First-principles data

Q: What does SCAN give for ZrZnAl<sub>2</sub> (space group P4/mmm, tetragonal) (remark: doubtful)?
A: The Fermi-surface average of v<sub>F</sub> is 8.480 10⁵ m/s.

Q: What does HSE03 give for ZrMo (space group P4/nmm) (remark: doubtful)?
A: The Fermi-surface average of v<sub>F</sub> is 4.098 10⁵ m/s.

Q: What does optB86b-vdW give for PtSi2 (space group Fm-3m) (remark: doubtful)?
A: The Fermi-surface average of v<sub>F</sub> is 6.717 10⁵ m/s.

Task: estimate the HISS result for Ca3Al (space group Pm-3m).
Answer: Fermi-surface average of v<sub>F</sub> 2.952 10⁵ m/s

Q: What does rev-vdW-DF2 give for zirconium monosulfide (ZrS) (space group P4/nmm, tetragonal) (ε<sub>biax</sub> = -1.6% in the (110) plane) (remark: doubtful)?
A: The Fermi-surface average of v<sub>F</sub> is 5.062 10⁵ m/s.

Q: What does LAK give for Ni<sub>2</sub>AuCu (space group Cmmm, orthorhombic) (remark: doubtful)?
A: The Fermi-surface average of v<sub>F</sub> is 4.201 10⁵ m/s.

Q: What does r²SCAN+rVV10 give for TaGa (space group Cmmm, orthorhombic)?
A: The Fermi-surface average of v<sub>F</sub> is 5.955 10⁵ m/s.

Task: estimate the TM result for Mg<sub>2</sub>PtZn (space group P4/mmm, tetragonal) (remark: doubtful).
Answer: Fermi-surface average of v<sub>F</sub> 10.35 10⁵ m/s

Task: estimate the AM05 result for Sc<sub>2</sub>RhZn (space group P4/mmm, tetragonal) (remark: doubtful).
Answer: Fermi-surface average of v<sub>F</sub> 3.409 10⁵ m/s

Q: What does HSE06 give for ScNb2Mg (space group P4/mmm)?
A: The Fermi-surface average of v<sub>F</sub> is 3.482 10⁵ m/s, the Hill-averaged shear modulus G<sub>H</sub> is 48.44 GPa, the isotropic Young's modulus in the Voigt–Reuss–Hill (VRH) scheme is 126.0 GPa, the elastic stiffness c11 is 134.6 GPa, the elastic stiffness c12 is 106.5 GPa and the elastic stiffness c13 is 78.86 GPa.

Q: What does TASK give for Sc<sub>2</sub>AuIn (space group P4/mmm, tetragonal) (remark: doubtful)?
A: The Fermi-surface average of v<sub>F</sub> is 4.780 10⁵ m/s.

Q: What does r2SCAN give for TiTaNbRh (space group F-43m, cubic) (at the lattice parameters of TiTaMoRh) (remark: doubtful)?
A: The Fermi-surface average of v<sub>F</sub> is 3.141 10⁵ m/s.

Q: What does HSE06 give for ZrSn (space group P4/mmm, tetragonal) (remark: doubtful)?
A: The Fermi-surface average of v<sub>F</sub> is 5.504 10⁵ m/s.

Task: estimate the rVV10 result for L12 Pt<sub>3</sub>Ag (space group Pm-3m, cubic) ([001] axis strained by +1.6%, remaining dimensions unchanged).
Answer: Fermi-surface average of v<sub>F</sub> 3.876 10⁵ m/s, E<sub>strained</sub> − E<sub>unstrained</sub> 3.006 meV atom⁻¹ and uniaxial normal stress (compression negative) 3.562 GPa

Q: What does r2SCAN give for Mg<sub>3</sub>Ca (space group Pm-3m, cubic) (at the lattice parameters of Mg<sub>3</sub>Y) (remark: doubtful)?
A: The Fermi-surface average of v<sub>F</sub> is 7.859 10⁵ m/s.

Q: What does r²SCAN+rVV10 give for Sr2CaAg (space group P4mm) (remark: doubtful)?
A: The Fermi-surface average of v<sub>F</sub> is 3.408 10⁵ m/s.

Q: What does HSE06 give for Ga<sub>2</sub>Zn (space group C2/m, monoclinic) (remark: doubtful)?
A: The Fermi-surface average of v<sub>F</sub> is 14.87 10⁵ m/s.

Q: What does PBEsol give for ScAgZnAl (space group F-43m, cubic) (ε<sub>biax</sub> = +1% in the (001) plane)?
A: The Fermi-surface average of v<sub>F</sub> is 7.807 10⁵ m/s, the E<sub>strained</sub> − E<sub>unstrained</sub> is 0.634 meV atom⁻¹ and the mean biaxial stress (tension positive) is 0.709 GPa.

Q: What does r2SCAN give for HfNbC2 (space group R-3m) (+1% biaxial strain in the (11-20) plane)?
A: The Fermi-surface average of v<sub>F</sub> is 6.525 10⁵ m/s, the direction-averaged Drude plasma frequency is 5.829 eV, the orientation-averaged ρλ product is 10.43 10⁻¹⁶ Ω m², the E<sub>strained</sub> − E<sub>unstrained</sub> is 4.402 meV atom⁻¹ and the mean biaxial stress (tension positive) is 5.912 GPa.

Q: What does AM05 give for Nb2Ag (space group I4/mmm) (remark: doubtful)?
A: The Fermi-surface average of v<sub>F</sub> is 5.153 10⁵ m/s.

Task: estimate the rev-vdW-DF2 result for LiCu<sub>3</sub> (space group Pm-3m, cubic) (remark: doubtful).
Answer: Fermi-surface average of v<sub>F</sub> 7.437 10⁵ m/s

Task: estimate the LDA result for WRu3 (space group P4/mmm) (remark: doubtful).
Answer: Fermi-surface average of v<sub>F</sub> 4.618 10⁵ m/s

Task: estimate the HISS result for Sc<sub>2</sub>VZn (space group P4/mmm, tetragonal) (at the lattice parameters of Sc<sub>2</sub>NbZn) (remark: doubtful).
Answer: Fermi-surface average of v<sub>F</sub> 3.989 10⁵ m/s

Q: What does optB86b-vdW give for Zr3Mg (space group Pmmm) (remark: doubtful)?
A: The Fermi-surface average of v<sub>F</sub> is 2.386 10⁵ m/s.

Task: estimate the PBEsol result for TaHfMoRh (space group P4mm, tetragonal) (at the lattice parameters of TaNbMoRh) (remark: doubtful).
Answer: Fermi-surface average of v<sub>F</sub> 3.199 10⁵ m/s

Q: What does PBEsol give for WRuNi<sub>2</sub> (space group P4/mmm, tetragonal) (remark: doubtful)?
A: The Fermi-surface average of v<sub>F</sub> is 2.683 10⁵ m/s.

Q: What does r²SCAN-L give for Zn<sub>2</sub>PtAg (space group P4/mmm, tetragonal) (remark: doubtful)?
A: The Fermi-surface average of v<sub>F</sub> is 9.320 10⁵ m/s.

Q: What does M11-L give for CaNiLiGa (space group R3m, rhombohedral) (at the lattice parameters of SrNiLiGa) (remark: doubtful)?
A: The Fermi-surface average of v<sub>F</sub> is 3.644 10⁵ m/s.

Q: What does AM05 give for PtGaAgZn (space group P4mm, tetragonal) (remark: doubtful)?
A: The Fermi-surface average of v<sub>F</sub> is 8.879 10⁵ m/s.

Q: What does LDA give for HgBiP (space group P3m1) (remark: doubtful)?
A: The Fermi-surface average of v<sub>F</sub> is 8.561 10⁵ m/s.

Task: estimate the r2SCAN result for La<sub>2</sub>YCd (space group P4/mmm, tetragonal).
Answer: Fermi-surface average of v<sub>F</sub> 2.685 10⁵ m/s, direction-averaged Drude plasma frequency 3.332 eV, Drude plasma frequency for light polarized in the basal plane 3.130 eV, ħω_p,c 3.701 eV, orientation-averaged ρλ product 15.65 10⁻¹⁶ Ω m² and in-plane ρλ product 17.81 10⁻¹⁶ Ω m²

Task: estimate the HSE06 result for SrPb2Bi (space group P4/mmm) (+1.6% biaxial strain in the (110) plane).
Answer: Fermi-surface average of v<sub>F</sub> 7.015 10⁵ m/s, E<sub>strained</sub> − E<sub>unstrained</sub> 2.783 meV atom⁻¹ and mean biaxial stress (tension positive) 1.069 GPa